Computed values

Q: What does r²SCAN give for a sheet of NbWS2TeSe (remark: doubtful)?
A: The average DOS within approximately ±0.4 eV of the Fermi level is 0.464 states/eV per atom.